crystal  space group  case  theory  distance between the Hf-S neighbours that the load stretches most (at 12.5% tensile strain) [Å]
HfS2  P-3m1  1T polytype, in tension along [2-1-10], other stresses relaxed  r²SCAN+rVV10  2.632